DFT results

HN(CH3)2 adsorbed on NiAl(110) exposing both Al and Ni atoms by rev-vdW-DF2 (remark: this method missed its lab check on binding energies) => harmonic free energy of adsorption at 10 Pa (200 °C) 0.19 eV, harmonic free energy of adsorption at 10 Pa (300 °C) 0.44 eV, harmonic free energy of adsorption at 10 Pa (400 °C) 0.69 eV
reaction MoO2Cl2* + H* → MoO2Cl* + HCl* on Si-terminated tetragonal MoSi2(112) precovered with 7.3 H per nm², cell cross-section 1.24 nm^2 by RPBE//rev-vdW-DF2 (remark: the surface itself rearranges; the layer rearranges into a higher form than its reference, and a lower one may exist; an adsorbed state may be short-lived; it may split as it lands; the barrier may be far too high, as the path may not begin at the reactant's lowest pose) => activation barrier from the separately adsorbed reactants 2.70 eV
aqueous cleavage of the Si-O bond of SiH(SiH3)2-OH (a cluster model of silicon) by HF with H3O⁺, associative route in 1 M pre-associated etchant with 3 extra explicit solvent waters by LC-ωPBE-D3(BJ)/SMD//B3LYP-D4 (remark: this method missed its lab check; the change with temperature is unreliable) => log10 of the Eyring rate per bond in s⁻¹ (80 °C, 1 mol/L of preassociated etchant) 5.0
P42/nmc ZrO2 containing 6.25 cation% La, 3.12 cation% Ge and compensating vacancies on 1.56% of O sites, zero external stress, random alloy modelled by one Zr29La2GeO63 SQS by DFT-HSE06 (remark: not checked against measurements; the tetragonal cell is distorted, and is tetragonal only on average) => theoretical band gap (counting any defect levels) 5.5 eV
atomic C adsorbed on Ru/Si-terminated RuSi(110) (CsCl structure), cell cross-section 0.97 nm^2 by RPBE//rev-vdW-DF2 (remark: not checked against measurements; the surface itself rearranges) => mean formation energy per adsorbate (5.1 per nm², against CH4(g) and H2(g)) 2.99 eV, mean formation energy per adsorbate (13.4 per nm², against CH4(g) and H2(g)) 3.08 eV
oxygen interstitial (O_i) in a-In-Ga-Zn-O with In:Ga:Zn = 1:3:2, at a site where it rests at charge 0 as a peroxide ion, with O bonded to Ga at 1.87 Å, Zn at 2.03 Å, and O bonded to Zn at 2.13 Å, In at 2.20 Å, Fermi level at the conduction band minimum, against ½O2 by DD-PBE0 (remark: a learned potential made the glass; not checked against measurements, and a related check on crystals missed; one site in one model; includes a lasting rearrangement of the glass) => formation energy (charge 0) 0.87 eV
the gas-phase dissociative electron attachment e⁻ + WS2 → WS⁻ + S by B2GP-PLYP-D3(BJ)//ωB97X-D3(BJ) (remark: not checked against measurements; a ground state's spin is unsure; spin-contaminated) => thermochemical threshold energy at 0 K 3.96 eV
substitutional Au on the S site in freestanding 1T-SnS2 monolayer by dielectric-dependent range-separated hybrid r²SCAN (remark: depends on the cell's size; such values missed their lab check) => transition level above valence band (0/-1) 3.13 eV, transition level below conduction band (0/-1) 0.45 eV, transition level relative to the vacuum level (0/-1) -4.89 eV
gas-phase reaction GaH2F → GaH + HF by ωB97M(2)//PBE0-D3(BJ) (remark: not checked against measurements) => activation enthalpy at 298 K (one step) 237.3 kJ/mol
Be,O-codoped wurtzite AlN with 8.33% of the cation sites occupied by Be and 8.33% of the anion sites by O, zero external stress, random alloy modelled by one Al44Be4N44O4 SQS by r²SCAN+rVV10 => density 3.231 g/cm³, effective polar phonon frequency (perpendicular to c) 657 cm-1, effective polar phonon frequency (along c) 614 cm-1
Fe-doped orthorhombic Pbcn HfO2 with 6.25% of cation sites doped and charge-compensating O vacancies on 1.56% of O sites, zero external stress, random alloy modelled by one Hf30Fe2O63 SQS by HSE06 on r²SCAN+rVV10 geometries (remark: not checked against measurements) => energy relative to the polar Pca21 phase 0.0 meV per formula unit
reaction Ru(CH2CHCHCH2)(PhEt)* → Ru(CH2CHCHCH)(PhEt)* + H* on Ru(0001) precovered with 7.5 H per nm², 1.59 nm² cell, PhEt: ethylbenzene by harmonic transition-state theory on optB88-vdW//rev-vdW-DF2 (remark: the same calculation in rev-vdW-DF2 missed its lab check on clean surfaces' barriers; the barrier may be far too high, as the path may not begin at the reactant's lowest pose; may be too fast, as any rise to the separated fragments isn't counted) => log10 of the forward rate constant in s⁻¹ (200 °C) 5.0, log10 of the forward rate constant in s⁻¹ (300 °C) 6.3, log10 of the forward rate constant in s⁻¹ (400 °C) 7.3, log10 of the reaction probability per collision from the gas (300 °C, if the layer doesn't block it) 0.0
α-quartz SiO2, oxygen-site sulfur, charge +1, spin 1/2, about C1 symmetry, nucleus: O with 2 Si at 1.58 to 1.63 Å, 3.01 Å from the atom with the most spin by PBEsol on HSE06 geometries => isotropic ¹⁷O hyperfine coupling a -1.02 MHz, axial ¹⁷O hyperfine coupling b (A∥ = a + 2b) -7.10 MHz, quadrupole coupling eQVzz/h of ¹⁷O -4.99 MHz, net spin on the atom (in its Voronoi cell) 0.043 electrons
oxygen vacancy near the a-ZrO2/a-SiO2 interface, 2.0 Å into the amorphous ZrO2 from interface 1, total charge +1, reaction: H in the O vacancy → the vacancy + H on a nearby anion by HISS + transition-state theory with a kT/h prefactor (remark: one path at one site in one model; not checked against measurements) => log10 of the zero-point-corrected forward rate per second (at 125 °C) -24.4, log10 of the zero-point-corrected forward rate per second (at 400 °C) -8.9
an extra Cu atom in amorphous GeSe, charge +1, mean over cells by HSE06 on r²SCAN geometries (remark: not checked against measurements; a learned potential made the glass) => barrier to migrate 10 Å from its lowest site 0.67 eV
clean copper (111) surface, inhibitor layer of 1,3-diisopropylimidazol-2-ylidene (bound by IiPr → IiPr*), inhibitor coverage 0.7 nm⁻² (molecules), 1.48 nm² cell by r²SCAN+rVV10 => work function 3.52 eV